RPBE//rev-vdW-DF2 run on reaction Ru(chd)(CO)3* + O* → Ru(chd)(CO)2* + CO2* on Ru(0001), chd: 1,3-cyclohexadiene (remark: this method puts whole depositions too far uphill) finished: reaction energy (each species adsorbed separately) = 0.73 eV